Calculated properties

Sn3GeSSe7 [P3m1, no. 156], Sb-for-Se substitution (site 7 of 7), substituted fraction x = 1/28; r2SCAN (remark: doubtful: it includes the strain energy of another functional's geometry); substitution energy E_sub: 2.1 eV